Crystal  Symmetry  System  Method  Remark  Result
CoRuScZr (1 1 0) surface  F-43m  11.2 Å slab  r2SCAN  -  γ_surf 2.1 J m-2
As3GeInZn (0 1 0) surface  Cm  8.2 Å slab  HSE06  -  IP 5.3 eV
B2 AlNi  Pm-3m  Al-site Mo, site fraction 1/16  r2SCAN  -  average DOS within approximately ±0.4 eV of the Fermi level 0.518 states/eV per atom
AlAsGa2P2  P3m1  neutral Al vacancy defect (next to 1 As and 3 P), 36-atom host supercell  DD-r2SCANH  doubtful: the moment doesn't fit the electron count, so bands are partly filled on this k-mesh  theoretical maximum gap around the Fermi energy 1.022 eV; theoretical HOMO-LUMO energy gap ΔE_HL 0.000 eV; total magnetization of the cell 2 μ_B; largest on-site spin moment 0.276 μ_B
Hf2N2O  P21/m  -  HISS  -  theoretical smallest valence-to-conduction band gap at the same k-point 3.390 eV
HfSSe  C2/m  ultrathin sheet, 1L  LDA  -  orientationally averaged effective hole mass (harmonic average) 0.178 m_0
F6FeLiTl2  Fm-3m  neutral Tl vacancy defect, 40-atom host supercell  PBEsol  doubtful  total magnetization of the cell 19 μ_B
CoCu2Ni3 (11-20) surface  P3m1  7.4 Å slab  r2SCAN  -  net magnetization 0.7 μB/atom